DFT results

compound; symmetry; case; theory; remark; result
Pd2AgZn; P4/mmm, No. 123; -; MACE-MPA-0 (machine-learned potential); -; "GH 43.60 GPa; VRH-averaged elastic modulus E 116.7 GPa; second-order elastic constant C11 169.7 GPa; second-order elastic constant C12 80.78 GPa; second-order elastic constant C13 109.4 GPa; second-order elastic constant C33 141.2 GPa"
KLiS; P6_3/mmc, No. 194; chlorine on the sulfur site (Cl_S), substituted fraction x = 1/8; WC; doubtful; "net spin magnetization integrated over the cell 0.111 Bohr magnetons; highest spin magnetic moment among all atomic sites 0.001 Bohr magnetons"
Mg3ScRu2Ir2Zn4; Cm, No. 8; -; SOGGA; -; density of states within about 0.4 eV of the Fermi energy 0.534 states/eV per atom
MnN; I4/mmm, No. 139; boron on the nitrogen site (B_N), substituted fraction x = 1/16; BEEF-vdW; -; "density of states within about 0.4 eV of the Fermi energy 0.499 states/eV per atom; spin polarization around the Fermi energy -5.67 %; net spin magnetization integrated over the cell 0.856 Bohr magnetons; highest spin magnetic moment among all atomic sites 3.055 Bohr magnetons"
ScFeC2; P4/nmm; (100) surface, 5.0 Å film; r2SCAN; -; "density of states within about 0.2 eV of the Fermi energy 0.410 states/eV per atom; spin polarization around the Fermi energy -18.42 %; highest spin magnetic moment among all atomic sites 2.877 Bohr magnetons"
TaMoS3Se; R3m, No. 160; tellurium on the selenium site (Te_Se), substituted fraction x = 1/4; r²SCAN+D3(BJ); -; "a-axis length 3.295 angstrom; cell length c 37.11 angstrom; mean dopant–neighbour distance over the 3 closest atoms 2.705 angstrom; ΔV_atom/V_atom 1.539 %"
Ce2O2S; P-3m1, No. 164; (11-20) facet, film thickness 7.8 Å; PBEsol; -; "density of states within about 0.2 eV of the Fermi energy 2.431 states/eV per atom; spin polarization around the Fermi energy 88.25 %; highest spin magnetic moment among all atomic sites 0.783 Bohr magnetons"
Ga4Al4N7As; Cm, No. 8; mercury on the aluminum site (Hg_Al) (site 3 of 4), with 25% mercury; r2SCAN; doubtful: the k-mesh, or the interpolation on it, may be too coarse; density of states within about 0.4 eV of the Fermi energy 0.149 states/eV per atom
La2Cd2PSbO2; P4mm; -; r²SCANh; -; "theoretical maximum gap around the Fermi energy 1.643 eV; theoretical E_LUMO − E_HOMO 1.643 eV"
Zr2NbBi; P4/mmm; (110) surface, 7.8 Å film; HSE03; -; density of states within about 0.2 eV of the Fermi energy 0.965 states/eV per atom
RuCoNi2Si8; Fmmm, No. 69; copper on the nickel site (Cu_Ni), substituted fraction x = 1/4; PBEsol; -; density of states within about 0.4 eV of the Fermi energy 0.276 states/eV per atom
In2Ga3AlP6; Pm, No. 6; lead on the gallium site (Pb_Ga) (site 2 of 3), substituted fraction x = 1/6; TASK; doubtful; theoretical maximum gap around the Fermi energy 0.537 eV
Ba4ZnO; Cmcm, No. 63; (100) facet, film thickness 10.2 Å; MS-PBEl; doubtful: it includes the strain energy of another functional's geometry; surface energy 0.25 J m-2
GeBi4Te7; P-3m1, No. 164; strontium on the bismuth site (Sr_Bi) (site 2 of 2), substituted fraction x = 1/16; vdW-DF3-opt2; doubtful: it includes the strain energy of another functional's geometry; substitution energy -2.25 eV
W13Cr3; Amm2; -; SG4; -; density of states within about 0.4 eV of the Fermi energy 0.599 states/eV per atom
MgHf2C; R-3m, No. 166; boron on the carbon site (B_C), substituted fraction x = 1/13; LDA; doubtful: it includes the strain energy of another functional's geometry; substitution energy 1.05 eV
fergusonite LuNbO4; C2/c, No. 15; manganese on the niobium site (Mn_Nb), substituted fraction x = 1/4; r²SCAN+rVV10; -; substitution energy 5.28 eV
Ca2Rh3P; R-3m, No. 166; -; r2SCAN; -; "a-axis length 5.487 angstrom; cell length c 11.53 angstrom"
Nb4Au; C2/m, No. 12; (001) facet, film thickness 10.8 Å; PET-OMat-S (machine-learned potential); -; surface energy 1.97 J m-2
K4Ag2SbBi; Amm2; neutral Bi-on-Sb antisite, 32-atom cell; MS1; -; "theoretical maximum gap around the Fermi energy 1.320 eV; theoretical E_LUMO − E_HOMO 1.320 eV"
Cu6ZnGa; P-6m2, No. 187; -; HSE06; -; density of states within about 0.4 eV of the Fermi energy 0.235 states/eV per atom
Li2TlMnBr6; P-1, No. 2; (100) facet, film thickness 10.4 Å; HSEsol; -; net magnetization 0.40 μB per atom
TaW3S4Se4; Pm; -; r²SCAN+D3(BJ); -; density of states within about 0.4 eV of the Fermi energy 0.263 states/eV per atom
Cu2InSe2S; Cc, No. 9; (010) facet, film thickness 5.9 Å; HSE12s; -; density of states within about 0.2 eV of the Fermi energy 0.502 states/eV per atom